Simulation summary

DFT (r2SCAN) gives Sn2Ba (space group P-3m1, no. 164) a theoretical density of 5.77 g/cm3, an E_hull (compound itself excluded from the hull) of -51 meV/atom, an E_coh of 3.55 eV atom⁻¹ and a density of states at the Fermi level of 0.04 per eV per atom.